r2SCAN predicts that RuBiSb (P21/c) has a Bi quadrupolar coupling magnitude of 583 MHz, a highest ν_NQR(Bi) of 91.7 MHz, a Vzz at the Sb nucleus of -25.2 ×10²¹ V/m², a η of the EFG at Sb of 0.39, a Sb quadrupolar coupling magnitude of 331 MHz and a highest ν_NQR(Sb) of 96.5 MHz.